{"compound": "Ti4C3N", "space_group": "C2/m", "method": "r²SCAN", "average volume per atom [A^3/atom]": 10}
{"compound": "CuMgO2", "space_group": "Cmme", "method": "r2SCAN+U", "E_f [eV per atom]": -1.9}
{"compound": "PbSn4O10(110) surface", "space_group": "P4_2/mnm", "method": "r2SCAN+rVV10", "semilocal ionization energy [eV]": 8.02, "electron affinity (semilocal DFT) [eV]": 6.96}
{"compound": "NaSc3Ga4Hf2N10", "space_group": "R3m", "system": "interstitial He atom (He_i)", "method": "r²SCAN", "binding energy (BE) of one additional He atom [eV]": -0.89}
{"compound": "PbFCl-type lanthanum sulfofluoride", "method": "r²SCAN", "modulus of elasticity in shear [GPa]": 47, "Young's modulus [GPa]": 122}
{"compound": "HfRe3N6", "space_group": "P6_3/mcm", "system": "rich: N", "method": "r²SCAN", "surface energy of the most stable facet and termination in the N-rich limit [J/m2]": 1.68}
{"compound": "Zr14Nb3C16O2", "space_group": "P-3m1", "method": "r²SCAN", "average volume per atom [A^3/atom]": 13}
{"compound": "MgNi2O3(010) surface", "space_group": "Immm", "method": "r²SCAN", "γ_surf [J/m2]": 1.1}
{"compound": "tetragonal dizinc titanate", "method": "HSE", "E_f [eV per atom]": -2.2, "lab value": "formation enthalpy -1649.8 kJ/mol (tetragonal, 298 K)"}
{"compound": "Bi14SnTcAs8S12", "space_group": "P3m1", "method": "r2SCAN+rVV10", "mass density [g/cm^3]": 7.33, "energy relative to competing phases [meV atom⁻¹]": 104, "cohesive energy (E_coh) [eV per atom]": 3.17}
{"compound": "Mg6HfO8", "space_group": "Fm-3m", "method": "r²SCAN", "net spin moment [μB/atom]": 0.0}
{"compound": "TaPd2Cu", "space_group": "P4/mmm", "method": "r²SCAN", "average volume per atom [A^3/atom]": 15}
{"compound": "CsRbGd2O4", "space_group": "P-6m2", "method": "r²SCAN", "bulk elastic modulus [GPa]": 82}
{"compound": "In2TeO6 (indium tellurate)", "space_group": "P321", "system": "(30-32) surface plane", "method": "r2SCAN+rVV10", "valence band maximum below the vacuum level [eV]": 6.7}
{"compound": "Cu3Ga3Si5P8S4", "space_group": "C2", "method": "HSE", "hole Fermi surface complexity factor (HSE06)": 3.6, "smallest principal hole effective mass (HSE06) [m_0]": 0.22, "HSE06 hole effective mass along the heaviest direction [m_0]": 12.54, "min[E_VB1(k) − E_VB2(k)] for the top two valence bands near the VBM (HSE06) [eV]": 0.07, "assured HSE06 complexity factor for holes": 3.6, "assured hole density-of-states effective mass (HSE06) [m_0]": 1.15}
{"compound": "LiMgCd3InO6", "space_group": "Fdd2", "method": "HSE", "theoretical direct gap Eg^dir [eV]": 2.36, "theoretical band gap in the presence of spin-orbit coupling [eV]": 2.13}
{"compound": "LaTa3O9", "space_group": "P2_1/m", "method": "HSE", "theoretical direct gap Eg^dir [eV]": 4.80, "theoretical band gap in the presence of spin-orbit coupling [eV]": 4.66, "lab value": "LaTa3O9 (perovskite): band gap 3.87 eV"}
{"compound": "Hg2SbF6", "space_group": "P-1", "method": "r2SCAN+rVV10", "mass density [g/cm^3]": 7.00, "energy relative to competing phases [meV atom⁻¹]": -2, "cohesive energy (E_coh) [eV per atom]": 3.11}
{"compound": "CaY4N4", "space_group": "P2/m", "method": "GGA-PBEsol", "remark": "the magnetic order is undecided", "maximum atomic magnetic moment μ_max [μB]": 0.05, "magnetization [T]": 0.04, "spin polarization ratio at the Fermi energy (absolute value) [%]": 47}
{"compound": "Sr-åkermanite (distrontium magnesium disilicate)", "space_group": "P-42_1m", "system": "(001) surface plane", "method": "r2SCAN+rVV10", "electron affinity (semilocal DFT) [eV]": -1.73, "semilocal ionization energy [eV]": 3.48}
{"compound": "Cs2NiC2(10-10) surface", "space_group": "P-3m1", "method": "r²SCAN", "remark": "on (10−10), next to Ni", "H2 dissociation barrier starting from the gas-phase molecule at the r2SCAN level [eV]": 0.11, "ΔE‡_diss(H2*, r²SCAN) [eV]": 0.21, "DFT-r2SCAN transition-state energy for bond cleavage in H2 [eV]": 0.11, "r2SCAN energy of H2 fragments coadsorbed on neighboring sites [eV]": 0.06}
{"compound": "CuScTe", "space_group": "P4/nmm", "method": "r2SCAN+rVV10", "E_f [eV per atom]": -0.6}
{"compound": "NbMo3B5", "space_group": "I4_1/amd", "method": "r²SCAN", "bulk elastic modulus [GPa]": 318}
{"compound": "Pt3CuBe4", "space_group": "Im-3m", "method": "MS2", "E_f [eV per atom]": -0.6}